At the r²SCAN level, TaRuBa2O6(210) surface (Fm-3m) shows a surface energy of 1.4 J/m².
According to r²SCAN, Pa2MgO6(0001) surface (P-31m) has an ionization potential of 7.8 eV.
According to r²SCAN, Re5TaTi2N12 (Amm2) has a bulk modulus of 239 GPa.
According to r²SCAN, Ag7Pd(111) surface (Fm-3m) (remark: on the PdAg3 side of (111), next to Pd) has a barrier to splitting gaseous H2 in r2SCAN of 0.04 eV, a barrier to splitting adsorbed H2 in r2SCAN of 0.27 eV and a transition-state energy for splitting H2 in r2SCAN of 0.04 eV.
At the GGA-PBEsol level, BaLa2SnOS (P4/nmm) shows a shear modulus of 29 GPa and a Young's modulus of 75 GPa.
According to r2SCAN+U, Mg2Ni2Ta2O9 (P-3c1) has a volume of 11 Å³ per atom.
According to HSE, Al4In4NiMgF30 (P-1) has a theoretical least direct gap of 3.86 eV.
According to r²SCAN, Pd4Sr3H12 (P-6m2) has a theoretical band gap of 0.0 eV.
According to r2SCAN+rVV10, Al2GaZn4Li3Si10S10 (Cm) has an energy of formation of -0.8 eV per atom.
In experiments on Co3V2O8 (Cmce), the density is 4500 kg/m³. According to r2SCAN+U, Co3V2O8 (cobalt(II) orthovanadate) (R-3m) has a density of 4.71 g/cm³ and an energy above competing phases of 19 meV/atom.
At the r²SCAN level, Sn2Hf4N3 (R-3m) shows a net moment of 0.0 μB per atom.
At the r2SCAN0 level, Ba26YO26N (P-3m1) shows a net moment of 0.0 μB per atom.
At the r²SCAN level, CeTbSe3 (Fddd) shows a bulk modulus of 40 GPa.
According to r2SCAN+rVV10, MgLi2Cs3PSeS(010) surface (Pmn21) has a semilocal electron affinity of -0.34 eV and a semilocal ionisation energy of 1.56 eV.
At the r2SCAN+rVV10 level, SiHSF (Pm) shows a volume of 17 Å³ per atom.
At the r²SCAN level, L10 CdPt(201) surface shows a surface energy of 1.3 J/m².
According to HSE, AlAsO4 (aluminium arsenate) (P-1) has a theoretical least direct gap of 5.65 eV.
According to r²SCAN, PrTh3Al8 (Pmmn) has a density of 6.17 g/cm³, an energy above competing phases of 26 meV/atom and a states at Fermi level of 0.26 per eV per atom.
At the HSE level, AuTaO3 (C2/m) shows a theoretical least direct gap of 2.63 eV.
According to r2SCAN+U, V2MgPbO8 (C2/m) (element: O) has an energy of a vacancy of O in a face of 0.03 eV.
According to r²SCAN, BaPbAl4O14B4 (P21/m) has a net moment of 0.0 μB per atom.
According to r²SCAN, ZrScC (P4/nmm) (remark: the magnetic order is undecided) has a largest atomic moment of 0.21 μB, a magnetisation of 0.13 T, a size of the spin polarisation at Fermi level of 28 % and a lead of parallel spins over the best other order of 1 meV per magnetic atom.
According to HSEsol, MoSnO4F2 (P-1) has a theoretical least direct gap of 4.60 eV, a theoretical band gap with spin-orbit coupling of 4.51 eV, a density of 4.66 g/cm³ and an energy above competing phases of 16 meV/atom.
At the LDA level, CuAuAl (I4mm) shows a bulk modulus of 163 GPa.